DFT results

| Crystal | Space group | Case | Theory | Remark | ΔE$_{sub}$ [eV] |
|---|---|---|---|---|---|
| Ru$_{2}$RhCoAl$_{4}$ | #160 | iron atom occupying a ruthenium lattice site (8-fold site), 1/8 substitution | DFT (r2SCAN) | doubtful | 1.0 |
| YSi$_{3}$ | #139 | molybdenum atom occupying an yttrium lattice site (12-fold site), 1/8 substitution | DFT (r2SCAN) | - | 3.5 |
| Nb2W2Ge3Si5 | Pmm2 | Bi substituting for Ge (site 2 of 3), 1 in 6 | PET-OMAD-S (machine-learned potential) | - | 2.4 |
| Cu$_{3}$AsTe$_{4}$ | #31 | lead atom occupying an arsenic lattice site, 1/4 substitution | DFT-PBEsol | - | -0.4 |